Calculated properties

Formula	Space group	Case	Functional	Result	expt.
CuGaS4SrZn	P3_1	P atom occupying a S lattice site	the study of a defect (r2SCAN, along one configuration coordinate)	width of the acceptor-related luminescence band at room temperature 0.29 eV; defect electron-phonon coupling strength (Huang-Rhys S) 8.7	-
BaMoO3	P4/mmm	-	r2SCAN+U	ρ_calc 6.86 g/cm3	BaMoO3 (cubic perovskite, Pm-3m): density = 7.08 g/cm³ (theoretical density)
Ca2NiO6Te	P2_1/c	(011) surface	r2SCAN	surface energy σ 1.23 J/m2	-
CoPt3	Cmmm	-	r2SCAN	ρ_calc 18.57 g/cm3; energy above the lowest-energy combination of other phases 71 meV/atom; atomization energy per atom 5.51 eV per atom; total density of states (TDOS) at E_F 0.87 per eV per atom	-